At the r2SCAN and r2SCAN+rVV10 level, ordered Hf0.5Zr0.5S3 [No. 6] shows a highest polar longitudinal frequency of 537 cm-1. At the r2SCAN level, stillwellite-type BaBPO5 shows a highest polar longitudinal frequency of 1249 cm-1. According to r2SCAN, BiAl2S4 [No. 126] has a highest polar longitudinal frequency of 528 cm-1. At the r2SCAN level, Sr(BrO3)2·H2O [No. 15] shows a highest polar longitudinal frequency of 3659 cm-1. At the r2SCAN level, NaNb3O8 [Ibam] shows a highest polar longitudinal frequency of 863 cm-1. At the r2SCAN level, Cu2BeGeS4 [I-42m] shows a highest polar longitudinal frequency of 561 cm-1. According to r2SCAN and r2SCAN+rVV10, CaNb2F12 [No. 5] has a highest polar longitudinal frequency of 755 cm-1. According to r2SCAN and r2SCAN+rVV10, Rb2GeS3 [No. 12] has a highest polar longitudinal frequency of 466 cm-1.